First-principles data

r²SCAN run on MnMoNbTa(110) surface (F-43m), 6.6 Å slab finished: density of electronic states g(E) within roughly 0.2 eV on either side of the Fermi level = 0.797 states/eV per atom, spin polarization near the Fermi level = -15.43 %, largest local spin magnetic moment μ_spin = 3.599 μB
r²SCAN run on MnIn2SnO6 (R3), neutral Mn vacancy, 40-atom cell finished: density of electronic states g(E) within roughly 0.4 eV on either side of the Fermi level = 0.114 states/eV per atom, spin polarization near the Fermi level = 99.73 %, cell spin magnetic moment = 13 μB, largest local spin magnetic moment μ_spin = 4.013 μB
PBEsol run on RbSO4F (P-1), P at the S position, dopant: P, 25% finished: cell spin magnetic moment = 1 μB, largest local spin magnetic moment μ_spin = 0.300 μB
HSE06 run on ilmenite-type ZnTiO3 (R-3), Se substituting for Zn, 1 in 8 finished: calculated E_LUMO − E_HOMO = 2.518 eV
HSE06 run on Cu3Al (Pmmn), Au substituting for Cu (site 2 of 2), 1 in 24 finished: substitution energy E_sub = -0.19 eV
HSE06 run on SnAu2Ba2(100) surface (Immm), 9.5 Å slab finished: calculated energy gap = 0.00 eV
r2SCAN+rVV10 run on ordered Ir3In0.5Al0.5 (P4/mmm), Au at the Ir position (next to 4 In and 8 Ir), 1 out of 24 (remark: doubtful: it includes the strain energy of another functional's geometry) finished: substitution energy E_sub = 0.12 eV
r2SCAN+SOC run on ScCuIn (P-62m), (10-10) surface, 19.0 Å film (remark: doubtful) finished: density of electronic states g(E) within roughly 0.2 eV on either side of the Fermi level = 0.464 states/eV per atom
TM run on RuMn2C6N6 (P-31m) finished: calculated largest E_g near the Fermi energy = 2.441 eV, calculated E_LUMO − E_HOMO = 2.441 eV
PBEsol run on Ru4Al3Ge3 (Cmmm) finished: atomic volume = 13.7 A^3/atom
r2SCAN+rVV10+SOC run on Ga2In4Te3Se3 (P3m1), P at the Te position (site 3 of 3), 1 out of 9 finished: calculated largest E_g near the Fermi energy = 0.382 eV, calculated E_LUMO − E_HOMO = 0.000 eV
WC run on ordered In0.5Al0.5As0.5Sb0.5 (Pmmn) finished: density of electronic states g(E) within roughly 0.4 eV on either side of the Fermi level = 0.394 states/eV per atom
HSE06 run on ordered Mg0.4Cd0.6S (R3m), neutral S vacancy (site 5 of 5), 30-site supercell finished: calculated largest E_g near the Fermi energy = 2.200 eV, calculated E_LUMO − E_HOMO = 2.200 eV
PBEsol run on Ba2LiAg3Ge4 (P-4m2) finished: atomic volume = 22.3 A^3/atom
OFR2 run on ZnPt5Sc2(100) surface (Pbam), 13.9 Å slab finished: density of electronic states g(E) within roughly 0.2 eV on either side of the Fermi level = 0.305 states/eV per atom
PET-OMat-S (machine-learned potential) run on ordered InP0.2As0.6Sb0.2 (Imm2) finished: incompressibility = 47 GPa
r²SCAN run on Zr6C3N (C2) finished: atomic volume = 15.5 A^3/atom
r²SCAN run on Hf2MgO5 (Cmc2_1), neutral Hf on the Mg site, 32-atom supercell, referenced to the pure elements finished: formation enthalpy = 2.16 eV
HSE06 run on Ba3Sb2O (Pbam), Pb at the Sb position (site 2 of 2), 1 out of 16 finished: calculated largest E_g near the Fermi energy = 0.362 eV, calculated E_LUMO − E_HOMO = 0.000 eV
r2SCAN+rVV10 run on copper metasilicate (P2_1/m) (remark: not the ground state) finished: lattice parameter a = 2.835 angstrom, unit-cell parameter b = 8.548 angstrom, c-axis length = 4.609 angstrom
r2SCAN+SOC run on BaAgSeF (P4/nmm), (100) surface, 8.6 Å film (remark: doubtful: it includes the strain energy of another functional's geometry) finished: surface formation energy = 0.62 J m⁻²
PBEsol run on Sn4Co(100) surface (P4/nbm), 6.2 Å slab finished: surface formation energy = 0.53 J m⁻²
HISS+SOC run on W3Nb2Ta(110) surface (P4/mmm), 6.8 Å slab (remark: doubtful: it includes the strain energy of another functional's geometry) finished: surface formation energy = 3.36 J m⁻²
HSE06 run on Sn7Pd4Sr3 (P-1), Au at the Pd position (5-fold site), 1 out of 8 (remark: doubtful: it includes the strain energy of another functional's geometry) finished: substitution energy E_sub = 0.71 eV
r²SCAN run on IrTi2 (I4/mmm) finished: density of electronic states g(E) within roughly 0.4 eV on either side of the Fermi level = 0.473 states/eV per atom
WC run on FeCo, (110)-oriented slab, thickness of about 8 Å, with substitution of the outermost Fe by Ru finished: magnetization M = 1.89 μB per atom
OFR2 run on IrB (Pnma) (remark: doubtful) finished: atomic volume = 11.5 A^3/atom
HSE06 run on Ga2In5P5As2 (Imm2), neutral Ga vacancy (next to 4 P), 28-atom supercell, referenced to the pure elements (remark: doubtful: it includes the strain energy of another functional's geometry) finished: formation enthalpy = 5.17 eV
PBEsol run on Ga2CuAu3 (Pmmn) finished: formation energy = -0.17 eV atom⁻¹
r²SCAN run on RuTi3(010) surface (Immm), 6.7 Å slab finished: E_vac − E_F = 4.48 eV
r²SCAN run on PdCo4Hf5 (P4/mmm) finished: density of electronic states g(E) within roughly 0.4 eV on either side of the Fermi level = 0.578 states/eV per atom, spin polarization near the Fermi level = 33.86 %, largest local spin magnetic moment μ_spin = 1.487 μB
PBEsol run on Ta5Ti5Si6 (Amm2), neutral Ti on the Ta site (next to 5 Si, 6 Ta and 4 Ti), 32-site supercell finished: density of electronic states g(E) within roughly 0.4 eV on either side of the Fermi level = 0.740 states/eV per atom